Relaxed structures from a DFT study of these cases:
- a bilayer of H-WSTe (S-W-Te from the bottom) on H-WSTe (Te-W-S from the bottom) in AbA BcB stacking; sites lettered from the bottom, anions in capitals
- a bilayer of H-WSTe (S-W-Te from the bottom) on H-WSTe (Te-W-S from the bottom) midway between AbA BcB and AbA CaC stacking; sites lettered from the bottom, anions in capitals
- a bilayer of H-WSTe (S-W-Te from the bottom) on H-WSTe (Te-W-S from the bottom) in AbA AbA stacking; sites lettered from the bottom, anions in capitals
- a bilayer of H-WSTe (S-W-Te from the bottom) on H-WSTe (Te-W-S from the bottom) sliding from AbA BcB to AbA CaC stacking; sites lettered from the bottom, anions in capitals
- a bilayer of H-WSTe (S-W-Te from the bottom) on H-WSTe (Te-W-S from the bottom) with its upper layer shifted 1/6 of the cell's long diagonal from AbA AbA stacking; sites lettered from the bottom, anions in capitals
- a bilayer of H-WSTe (S-W-Te from the bottom) on H-WSTe (Te-W-S from the bottom) with its upper layer shifted 5/12 of the cell's long diagonal from AbA AbA stacking; sites lettered from the bottom, anions in capitals

They can include metastable forms, forms that only their symmetry keeps from distorting, and reference structures, such as a clean host or a free molecule. Many lattices were held, and may come from another functional.

A free-standing sheet (2 S, 2 Te and 2 W atoms), relaxed in r2SCAN+rVV10:
6
Lattice="2.9011 -1.675 0 2.9011 1.675 0 0 0 24" pbc="T T F"
Te 0 0 6.786
W 1.934 0 8.681
S 0 0 10.159
S 0 0 13.841
W 1.934 0 15.319
Te 0 0 17.214

A free-standing sheet (2 S, 2 Te and 2 W atoms), relaxed in r2SCAN+rVV10 with the layers' lateral shift held:
6
Lattice="2.9011 -1.675 0 2.9011 1.675 0 0 0 24" pbc="T T F"
Te 0.004 0 6.924
W 1.934 0 8.819
S 5.799 0 10.296
S 0.971 0 13.704
W 2.901 0 15.181
Te 0.964 0 17.076

A free-standing sheet (2 S, 2 Te and 2 W atoms), relaxed in r2SCAN+rVV10:
6
Lattice="2.9011 -1.675 0 2.9011 1.675 0 0 0 24" pbc="T T F"
Te 0 0 7.113
W 1.934 0 9.007
S 0 0 10.485
S 1.934 0 13.516
W 3.868 0 14.992
Te 1.934 0 16.887

A free-standing sheet (2 S, 2 Te and 2 W atoms), relaxed in r2SCAN+rVV10 with the layers' lateral shift held:
6
Lattice="2.9011 -1.675 0 2.9011 1.675 0 0 0 24" pbc="T T F"
Te 5.8 0 7.084
W 1.934 0 8.978
S 0.002 0 10.455
S 2.416 0 13.545
W 4.352 0 15.022
Te 2.419 0 16.916

A free-standing sheet (2 S, 2 Te and 2 W atoms), relaxed in r2SCAN+rVV10 with the layers' lateral shift held:
6
Lattice="2.9011 -1.675 0 2.9011 1.675 0 0 0 24" pbc="T T F"
Te 0 0 7.058
W 1.934 0 8.952
S 0 0 10.43
S 2.901 0 13.57
W 4.835 0 15.048
Te 2.901 0 16.942

A free-standing sheet (2 S, 2 Te and 2 W atoms), relaxed in rev-vdW-DF2:
6
Lattice="2.8981 -1.6732 0 2.8981 1.6732 0 0 0 25" pbc="T T F"
Te 0 0 7.294
W 1.932 0 9.208
S 0 0 10.698
S 0 0 14.302
W 1.932 0 15.792
Te 0 0 17.706

A free-standing sheet (2 S, 2 Te and 2 W atoms), relaxed in rev-vdW-DF2 with the layers' lateral shift held:
6
Lattice="2.8981 -1.6732 0 2.8981 1.6732 0 0 0 25" pbc="T T F"
Te 0.004 0 7.43
W 1.932 0 9.344
S 5.792 0 10.834
S 0.97 0 14.166
W 2.898 0 15.656
Te 0.962 0 17.57

A free-standing sheet (2 S, 2 Te and 2 W atoms), relaxed in rev-vdW-DF2:
6
Lattice="2.8981 -1.6732 0 2.8981 1.6732 0 0 0 25" pbc="T T F"
Te 0 0 7.622
W 1.932 0 9.536
S 0 0 11.026
S 1.932 0 13.974
W 3.864 0 15.464
Te 1.932 0 17.378

A free-standing sheet (2 S, 2 Te and 2 W atoms), relaxed in rev-vdW-DF2 with the layers' lateral shift held:
6
Lattice="2.8981 -1.6732 0 2.8981 1.6732 0 0 0 25" pbc="T T F"
Te 5.794 0 7.591
W 1.932 0 9.505
S 0.002 0 10.995
S 2.413 0 14.005
W 4.347 0 15.495
Te 2.416 0 17.409

A free-standing sheet (2 S, 2 Te and 2 W atoms), relaxed in rev-vdW-DF2 with the layers' lateral shift held:
6
Lattice="2.8981 -1.6732 0 2.8981 1.6732 0 0 0 25" pbc="T T F"
Te 0 0 7.565
W 1.932 0 9.479
S 0 0 10.969
S 2.898 0 14.031
W 4.83 0 15.521
Te 2.898 0 17.435

A free-standing sheet (2 S, 2 Te and 2 W atoms), relaxed in optB86b-vdW:
6
Lattice="2.8955 -1.6717 0 2.8955 1.6717 0 0 0 25" pbc="T T F"
Te 0 0 7.289
W 1.93 0 9.204
S 0 0 10.695
S 0 0 14.305
W 1.93 0 15.796
Te 0 0 17.711

A free-standing sheet (2 S, 2 Te and 2 W atoms), relaxed in optB86b-vdW with the layers' lateral shift held:
6
Lattice="2.8955 -1.6717 0 2.8955 1.6717 0 0 0 25" pbc="T T F"
Te 0.004 0 7.421
W 1.93 0 9.335
S 5.787 0 10.826
S 0.969 0 14.174
W 2.895 0 15.665
Te 0.962 0 17.579

A free-standing sheet (2 S, 2 Te and 2 W atoms), relaxed in optB86b-vdW:
6
Lattice="2.8955 -1.6717 0 2.8955 1.6717 0 0 0 25" pbc="T T F"
Te 0 0 7.611
W 1.93 0 9.525
S 0 0 11.017
S 1.93 0 13.983
W 3.861 0 15.474
Te 1.93 0 17.389

A free-standing sheet (2 S, 2 Te and 2 W atoms), relaxed in optB86b-vdW with the layers' lateral shift held:
6
Lattice="2.8955 -1.6717 0 2.8955 1.6717 0 0 0 25" pbc="T T F"
Te 5.789 0 7.58
W 1.93 0 9.494
S 0.002 0 10.986
S 2.411 0 14.015
W 4.343 0 15.505
Te 2.414 0 17.42

A free-standing sheet (2 S, 2 Te and 2 W atoms), relaxed in optB86b-vdW with the layers' lateral shift held:
6
Lattice="2.8955 -1.6717 0 2.8955 1.6717 0 0 0 25" pbc="T T F"
Te 0 0 7.555
W 1.931 0 9.469
S 0 0 10.96
S 2.896 0 14.04
W 4.826 0 15.531
Te 2.895 0 17.445

A free-standing sheet (2 S, 2 Te and 2 W atoms), relaxed in LDA:
6
Lattice="2.8576 -1.6499 0 2.8576 1.6499 0 0 0 24" pbc="T T F"
Te 0 0 6.818
W 1.905 0 8.719
S 0 0 10.194
S 0 0 13.806
W 1.905 0 15.281
Te 0 0 17.182

A free-standing sheet (2 S, 2 Te and 2 W atoms), relaxed in LDA with the layers' lateral shift held:
6
Lattice="2.8576 -1.6499 0 2.8576 1.6499 0 0 0 24" pbc="T T F"
Te 0.003 0 6.974
W 1.905 0 8.875
S 5.712 0 10.349
S 0.955 0 13.651
W 2.858 0 15.125
Te 0.95 0 17.026

A free-standing sheet (2 S, 2 Te and 2 W atoms), relaxed in LDA:
6
Lattice="2.8576 -1.6499 0 2.8576 1.6499 0 0 0 24" pbc="T T F"
Te 0 0 7.21
W 1.905 0 9.109
S 0 0 10.586
S 1.905 0 13.414
W 3.81 0 14.89
Te 1.905 0 16.791

A free-standing sheet (2 S, 2 Te and 2 W atoms), relaxed in LDA with the layers' lateral shift held:
6
Lattice="2.8576 -1.6499 0 2.8576 1.6499 0 0 0 24" pbc="T T F"
Te 5.713 0 7.174
W 1.905 0 9.074
S 0.002 0 10.55
S 2.38 0 13.45
W 4.287 0 14.926
Te 2.383 0 16.827

A free-standing sheet (2 S, 2 Te and 2 W atoms), relaxed in LDA with the layers' lateral shift held:
6
Lattice="2.8576 -1.6499 0 2.8576 1.6499 0 0 0 24" pbc="T T F"
Te 5.715 0 7.144
W 1.905 0 9.045
S 0 0 10.52
S 2.858 0 13.48
W 4.763 0 14.955
Te 2.857 0 16.856

A free-standing sheet (2 S, 2 Te and 2 W atoms), relaxed in r2SCAN+rVV10 with the layers' lateral shift held:
6
Lattice="2.9011 -1.675 0 2.9011 1.675 0 0 0 24" pbc="T T F"
Te 2.901 1.671 7.003
W 1.934 0 8.898
S 2.901 -1.671 10.375
S 2.901 0.414 13.625
W 4.835 0.419 15.102
Te 2.901 0.423 16.997
